Simulation summary

HSE06 + Boltzmann transport with a constant mean free path run on α-ThSi2-type LaGe2, after r2SCAN structural relaxation (remark: the same calculation in r2SCAN missed its lab check) finished: apparent carrier conc. n_Hall at 295 K (from magnitude of avg. RH) = 1.01 ×10²² cm⁻³, Hall mobility at 295 K divided by the mean free path in nm = 3.31 cm²/(V s)
optB88-vdW//rev-vdW-DF2 run on reaction TiCl4* + Si* → TiCl3* + SiCl* on Si/Ti-terminated C54-TiSi2(131) (axes a < b < c) (remark: this method puts whole depositions too far uphill) finished: reaction energy with each species adsorbed separately = -0.05 eV
ωB97M-V//ωB97X-D3(BJ) run on the gas-phase dissociation Hf(OMe)4 → Hf(OMe)3 + OCH3 (remark: not checked against measurements) finished: bond strength (BDE, 0 K) = 5.08 eV
r2SCAN+rVV10 run on amorphous phase of HfO2, reaction Hf-O + CH3OH → Hf-OCH3 + H-O of one molecule with one Hf-O bond, final state of the reaction at one typical site: 2.2 Å bond, attacked Hf with 8 O neighbors, leaving O with 3 Hf neighbors, angles to the bond 103° and 144° (remark: a learned potential made the glass; other bonds change too; the attacked bond doesn't fully break) finished: Bader charge on the attacked Hf atom = 2.67 e, net Bader charge on the departing O = -1.33 e, Bader charge on the O atom of the molecule = -1.22 e, net Bader charge on the transferring H = 0.63 e
vdW-DF2 run on EtI adsorbed on Co(0001), with a full layer of H in fcc hollows, coverage 1.19 per nm², intact (remark: not checked against measurements) finished: adsorption energy E_ads (negative = exothermic) = -0.37 eV
r2SCAN+rVV10 run on (0001)-oriented LaF3 surface, top La atom (originally bonded to 9 F) carrying 1 NMe2 (the surface has 1 F fewer), surface area of 1.33 nm² per cell finished: Bader net atomic charge (NAC) of La = 2.34 e, sum of the Bader charges of the ligands = -0.65 e, displacement of the La atom toward the vacuum = 0.02 Å, minimum La-surface bond length = 2.40 Å, number of bonds anchoring the lanthanum atom to the surface that remain = 8
ωB97M-V//ωB97X-D3(BJ) run on gaseous NbEtCl4, name: tetrachloro(ethyl)niobium (remark: not checked against measurements) finished: vertical ionization potential = 10.16 eV, AIE = 8.73 eV, vertical electron affinity = 2.47 eV, adiabatic EA = 2.90 eV, first VDE of the corresponding monoanion = 3.13 eV
ωB97M-V/SMD//B3LYP-D4 run on H2PO4⁻-promoted Si–O bond hydrolysis of the SiO2 cluster model Si(OH)2F-OSi(OH)3 in water, explicit solvation by 3 further H2O, 1 mol dm⁻³ etchant, by an associative mechanism (remark: this method missed its lab check) finished: Gibbs free energy of activation ΔG‡ at 25 °C for the greatest climb from the reactants or any previously reached minimum = 60.2 kJ mol⁻¹, log10 of the Eyring rate constant per bond (s⁻¹) at 25 °C and 1 M etchant = 2.3, log_10 of the per-bond second-order Eyring rate constant (M⁻¹ s⁻¹) at 25 °C in the dilute limit = 5.2